First-principles data

monoclinic Y<sub>6</sub>AuC<sub>3</sub> (P2<sub>1</sub>/m, #11) by r2SCAN meta-GGA => electrons per atom (filled shells, Y 4d) 1.9, electrons per atom (filled shells, Au 5d) 9.6, band centre from the Fermi level (filled shells, Au 5d) -4.84 eV, electrons per atom (filled shells, C 2p) 3.4, band centre from the Fermi level (filled shells, C 2p) -1.99 eV
orthorhombic Hf<sub>3</sub>TaN<sub>2</sub> (Cmcm, #63) by r2SCAN meta-GGA => absorption of a small sphere in water (400 to 700 nm) 15 μm²/μm³, absorption of a small sphere in water (700 to 1350 nm) 7.7 μm²/μm³